DFT results

At the RPBE on r²SCAN geometries level, Zn_Ta substitutional defect in amorphous Ta$_{75}$Si$_{25}$ (averaged over sites) (remark: not checked against measurements; a learned potential made the glass; some hops end in hardly any well; sites were chosen for an easy hop of the host's atom) shows a vacancy-mediated migration barrier into an adjacent Ta vacancy of 0.23 eV and a vacancy-assisted diffusion activation energy measured from the Ta self-diffusion value (difference of migration barriers, less the binding to the vacancy) of -0.41 eV. According to r²SCAN, Be_Ta substitutional defect in amorphous Ta$_4$N (averaged over sites) (remark: not checked against measurements; a learned potential made the glass; sites were chosen for an easy hop of the host's atom) has a vacancy-mediated migration barrier into an adjacent Ta vacancy of 0.72 eV.